Computed values

crystal, system, method, remark, ionization potential [eV]
tin disulfide, "sheet, parallel bilayer, S-on-Sn stacking", r²SCAN+D3(BJ), -, 7.07
copper(I) iodide, "sheet, bilayer, one layer rotated by 180°, I directly above I", r²SCAN+D3(BJ), -, 4.94
Tl2O, "sheet, two layers, parallel, Tl over O", r2SCAN meta-GGA, -, 4.97
BiSnSbTe₄, "sheet, bilayer, parallel stacking, Te above subsurface Te", r²SCAN+rVV10, doubtful, 5.09
molybdenum ditelluride, "sheet, two monolayers in the same orientation, tellurium above tellurium", r²SCAN+rVV10, -, 5.07
indium monoselenide, "sheet, bilayer, parallel stacking, Se above a hollow site", HSE06 hybrid DFT, -, 6.05
GaSe, "sheet, two layers, parallel, Se over Se", PBEsol+D3(BJ), -, 5.49
lead iodide, "sheet, two monolayers in the same orientation, iodine above iodine", DFT-LDA, -, 6.24
tin dioxide, "sheet, bilayer, one layer rotated by 180°, O directly above O", DFT (PBEsol), -, 8.31
PtSSe, "sheet, parallel bilayer, S-on-Se stacking", r2SCAN meta-GGA, doubtful, 5.22
Ga2SeS, "sheet, two layers, parallel, S over Ga", PBEsol+D3, doubtful, 5.36
molybdenum disulfide, "sheet, two monolayers in the same orientation, sulfur above sulfur", PBE+D3(BJ), -, 5.70
MoSSe, "sheet, parallel bilayer, S-on-Mo stacking", rev-vdW-DF2, doubtful, 4.76
PtSe2, sheet, PBE+D3(BJ), -, 5.64
lead selenide, "sheet, parallel bilayer, Pb-on-Se stacking", r2SCAN meta-GGA, doubtful, 6.54
HfSSe, "sheet, parallel bilayer, S-on-Se stacking", DFT (PBEsol), -, 5.71